DFT results

O vacancy near the SiO2/Si3N4 interface, layer: amorphous SiO2, distance from interface 1: 2.7 Å, bonded atoms: 2 Si
functional: HSE
remark: one site in one model; this method missed its lab check
(+2/+1) charge transition level above the VBM of amorphous Si3N4: 0.81 eV
trap depth below the conduction band of amorphous Si3N4, +2/+1 transition: 3.63 eV
(+2/+1) charge transition level above the VBM of amorphous SiO2: 3.22 eV
trap depth below the conduction band of amorphous SiO2, +2/+1 transition: 4.25 eV
(+1/0) charge transition level above the VBM of amorphous Si3N4: 1.11 eV
trap depth below the conduction band of amorphous Si3N4, +1/0 transition: 3.33 eV

gas-phase reaction AlH3(NMe3) + NH3 → AlH2(NH2)(NMe3) + H2
functional: transition-state theory on ωB97M-V//PBE0-D3(BJ)
remark: not checked against measurements; the barrier from the reactants' complex may be much higher
log10 of the pseudo-first-order rate constant in s⁻¹ at 100 Pa of co-reactant and 200 °C: -5.4
log10 of the pseudo-first-order rate constant in s⁻¹ at 100 Pa of co-reactant and 300 °C: -4.0
log10 of the pseudo-first-order rate constant in s⁻¹ at 100 Pa of co-reactant and 400 °C: -2.9